{"compound": "Sb4S3Te3", "system": "sheet", "method": "PBE+D3(BJ)", "remark": "doubtful", "hole effective mass (harmonic mean over directions) [m_e]": 0.413}
{"compound": "Al3 As2 Ga3 Sb4", "space_group": "Cm", "system": "-1.6% (100) biaxial strain", "method": "r²SCAN", "hole effective mass (harmonic mean over directions) [m_e]": 0.197, "E(ε) − E(0) [meV/atom]": 5.880, "average in-plane stress (tensile positive) [GPa]": -2.195}
{"compound": "Al1 La2 Lu1 O6", "space_group": "P4/mmm", "method": "GGA-PBEsol", "remark": "doubtful", "hole effective mass (harmonic mean over directions) [m_e]": 0.814}
{"compound": "Si3Ge3N8", "space_group": "R3", "method": "GGA-PBEsol", "remark": "doubtful", "hole effective mass (harmonic mean over directions) [m_e]": 1.486}